Calculated properties

Task: estimate the r²SCAN+rVV10 result for DyPoBr (space group Pmmn).
Answer: a-axis hole mass mh,a 0.19 m_0, m*h,b 0.48 m_0 and hole effective mass along c 7.7 m_0

Task: estimate the r2SCAN meta-GGA result for Ag4Au3Zn (space group Immm).
Answer: intraband plasma frequency 8.23 eV, rms Fermi velocity ⟨v_F²⟩^(1/2) 12.8 ×10⁵ m/s, figure of merit ρ0λ 9.47 ×10⁻¹⁶ Ω m², minimum plasma frequency 7.82 eV, maximum plasma energy ħω_p 8.58 eV and resistivity × MFP along the best axis 8.73 ×10⁻¹⁶ Ω m²

Task: estimate the r2SCAN meta-GGA result for Ag2GeS3 (space group Cmc21).
Answer: Vzz at the Ag nucleus 4.25 ×10²¹ V/m², silver electric field gradient (EFG) asymmetry parameter 0.94, Vzz at the Ge nucleus -9.36 ×10²¹ V/m², germanium electric field gradient (EFG) asymmetry parameter 0.70, Ge quadrupolar coupling constant CQ (absolute value) 44.3 MHz and Ge NQR frequency ν_NQR (highest line) 7.09 MHz

Q: What does r2SCAN meta-GGA give for LaNi2Cu10 (space group Fmmm)?
A: The ratio of absorption cross-section to particle volume for a small sphere suspended in water at wavelengths of 400 to 700 nm is 18 μm²/μm³ and the ratio of absorption cross-section to particle volume for a small sphere suspended in water at wavelengths of 700 to 1350 nm is 4.3 μm²/μm³.

Task: estimate the r2SCAN meta-GGA result for MnPt4 (space group I4/m).
Answer: avg. Bader vol. (Mn) 9.7 Å3 and avg. Bader vol. (Pt) 16.5 Å3

Task: estimate the r2SCAN meta-GGA result for Ti4Zn3In (space group P4/mmm).
Answer: mean atomic volume 16.4 Å³/atom

Q: What does r²SCAN+rVV10 give for PbTe (space group P63/mmc)?
A: The electron effective mass mn* (density of states) is 0.97 m_0, the conduction-band effective DOS at 300 K is 2.4e+19 cm^-3, the energy separation between the two lowest conduction bands is 0.00 eV, the hole mass is 0.24 m_0, the density of states effective mass of holes is 0.44 m_0 and the hole effective density of states (Nv) at 300 K is 7.4e+18 cm^-3.
In experiments on PbTe (halite, Fm-3m), the hole mass is 0.2 m_e (300 K).

Q: What does r²SCAN shifted to the HSE06 gap give for Na3Y3US8 (space group R-3m)?
A: The n(0) is 2.11, the high-frequency dielectric constant is 4.46, the n(589 nm) is 2.19, the long-wavelength birefringence is 0.149, the optical anisotropy Δn (589 nm) is 0.186 and the E_onset (direct absorption, α = 1/μm) is 2.78 eV.